{"compound": "Ba2AuIrO6", "space_group": "I4/m", "method": "r2SCAN", "computed lowest direct bandgap [eV]": 0.55}
{"compound": "LaO(NO3)", "space_group": "Pmmn", "method": "HSE06", "computed lowest direct bandgap [eV]": 4.23}
{"compound": "Rb2CoO3", "space_group": "Cmme", "method": "HSE06", "computed lowest direct bandgap [eV]": 3.09, "density ρ [g/cm³]": 3.79}
{"compound": "Br6 K2 Te1", "space_group": "P2_1/c", "method": "PBE", "computed lowest direct bandgap [eV]": 2.51}
{"compound": "Lu1 Mg3 N3", "space_group": "R-3", "method": "r2SCAN", "computed lowest direct bandgap [eV]": 2.33}
{"compound": "Li2 O2 V1", "space_group": "P-3m1", "method": "r2SCAN+rVV10", "computed lowest direct bandgap [eV]": 2.51}
{"compound": "ZnInGaSe4", "space_group": "I-4", "method": "HSEsol", "computed lowest direct bandgap [eV]": 2.20, "density ρ [g/cm³]": 5.32, "E_compound − E_competing phases [meV/atom]": 1}
{"compound": "K1 Ni1 P1 S4", "space_group": "I4/mcm", "method": "HSE06", "computed lowest direct bandgap [eV]": 3.02}
{"compound": "Cu2 S4 Si1 Zn1", "space_group": "Pc", "method": "HSE06", "computed lowest direct bandgap [eV]": 3.06, "experiment": "Cu2 S4 Si1 Zn1 (wurtz-stannite, Pmn21): smallest direct gap 3.32 eV (300 K)"}
{"compound": "Li3 Mn2 O12 Sb3", "space_group": "P1", "method": "r2SCAN+U", "computed lowest direct bandgap [eV]": 2.07}
{"compound": "H1 Mn2 Na1 O2", "space_group": "Imm2", "method": "HSE06", "computed lowest direct bandgap [eV]": 3.50}
{"compound": "Ir1 Mg1 O6 Sr2", "space_group": "I4/m", "method": "HSE06", "computed lowest direct bandgap [eV]": 1.80}